Formula, Symmetry, System, Method, Remark, Result, experiment
VAsCl, #156, +1% biaxial strain in the (0001) plane, PBE+D3(BJ), -, average DOS within approximately ±0.2 eV of the Fermi level 0.695 states/eV per atom; spin polarization around the Fermi energy -4.78 %; highest spin moment of any atom 0.442 μ_B; E(ε) − E(0) 1.535 meV/atom; average in-plane stress (σ_xx + σ_yy)/2 (tensile > 0) 1.559 GPa, -
ordered Hf0.25Zr0.25Ti0.5GeSi, #21, +1.5% uniaxial strain along [010], DFT (PBEsol), -, average DOS within approximately ±0.4 eV of the Fermi level 0.364 states/eV per atom; E(ε) − E(0) 3.300 meV/atom; uniaxial stress σ (positive in tension) 4.929 GPa, -
NaMgSb, #129, -, MACE-MPA-0 (machine-learned potential), -, formation energy per atom -0.51 eV/atom, -
wurtzite aluminum nitride, #186, -2.4% biaxial strain in the (10-10) plane, DFT (PBE), -, hole effective mass m_h* harmonically averaged over directions 0.666 m_0; E(ε) − E(0) 15.51 meV/atom; average in-plane stress (σ_xx + σ_yy)/2 (tensile > 0) -9.809 GPa, -
ordered Al0.75In0.25P, #215, -0.5% biaxial strain in the (001) plane, DFT (PBEsol), -, effective mass of electrons 0.46 m_0, -
Mn4NiSb2, I4/mcm, -, DFT (PBE), -, highest spin moment of any atom 3.260 μ_B, -
CsHgAs3O6, #146, +1% biaxial strain in the (0001) plane, r2SCAN meta-GGA, -, lattice parameter a 9.900 Å; unit-cell parameter c 7.936 Å; mass density 4.839 g/cc; mean nearest-neighbour distance 1.906 Å; shortest O–X distance (X in the first shell) 1.683 Å; distance from oxygen to the furthest atom in its first coordination sphere 1.824 Å, -
ordered Si0.5Ge0.25Sn0.25, #115, -1% biaxial strain in the (001) plane, DFT (PBEsol), -, lowest zone-centre optic mode frequency (negative when imaginary) 66.97 1/cm, -
GeBi2Te4, -, "two-dimensional crystal, -1.6% uniaxial strain in its plane, at right angles to a shortest lattice vector", GLLB-SC, -, theoretical smallest direct gap 1.840 eV, -
MoReS4, P-6m2, at 2 GPa, rev-vdW-DF2, -, lattice parameter a 3.140 Å; unit-cell parameter c 11.91 Å; mass density 6.698 g/cc; mean nearest-neighbour distance 2.403 Å; shortest Mo–X distance (X in the first shell) 2.403 Å; distance from molybdenum to the furthest atom in its first coordination sphere 2.403 Å, -
B2SbAs, #115, -, RPBE, -, cell volume per atom 16.4 Å^3/atom, -
CoNi3Si8, #47, -, DFT-LDA, doubtful, average DOS within approximately ±0.4 eV of the Fermi level 0.190 states/eV per atom, -
rhombohedral indium oxide, -, -, DFT (PBE), -, lattice parameter a 5.565 Å; unit-cell parameter c 14.72 Å; mass density 7.007 g/cc; mean nearest-neighbour distance 2.151 Å, "a = 5.487, c = 14.51 Å (α, corundum), density = 7.3115 g/cm³ (α, corundum)"
Co3Ag2Cu, #156, -, EAM (force field), -, cell volume per atom 13.5 Å^3/atom, -
γ-HMnO2, #14, +2.25% shear strain between [100] and [010], DFT (PBE), -, net magnetic moment μ 0.00 μ_B/atom, -
α-iron, -, -, DFT (PBEsol), -, average DOS within approximately ±0.2 eV of the Fermi level 0.951 states/eV per atom; average band velocity magnitude at E_F 4.143 10⁵ m/s; spin polarization around the Fermi energy 44.93 %; Hill shear modulus 102.7 GPa; Young's modulus E in the Hill approximation 267.5 GPa; elastic constant C11 328.6 GPa, "shear modulus = 81.6 GPa (293 K), Young's modulus = 207 GPa (α, bcc, 298 K), C11 = 237 GPa (α, bcc, single crystal, 298 K)"
Ga2Al3Sb5, Cm, -, PBEsol+D3, -, theoretical smallest direct gap 0.581 eV, -
SnGe4Te5, Cm, +2.4% biaxial strain in the (001) plane, r2SCAN meta-GGA, -, lattice parameter a 7.530 Å; b lattice parameter 21.77 Å; unit-cell parameter c 4.380 Å; mass density 5.863 g/cc; mean nearest-neighbour distance 2.860 Å; shortest Te–X distance (X in the first shell) 2.823 Å, -
ZrSi3C4, P3m1, -, DFT (PBEsol), -, cell volume per atom 11.7 Å^3/atom, -
ordered Hf0.125Ti0.875Si0.875Ge0.125, #6, at 1.5 GPa, DFT (PBEsol), -, cell volume per atom 14.8 Å^3/atom, -
Be3CdO4, #121, on the lattice of Be3MgO4, r²SCAN+rVV10, -, theoretical smallest direct gap 4.077 eV, -
AuInS2, P3m1, -, r2SCAN meta-GGA, doubtful: it includes the strain energy of another functional's geometry, formation energy per atom -0.33 eV/atom, -
bismuth oxytelluride (Bi2O2Te), #139, -, DFT (PBE), -, compression modulus 70 GPa, -
KLuIrO4, #107, -, DFT (PBE), -, average DOS within approximately ±0.2 eV of the Fermi level 0.624 states/eV per atom, -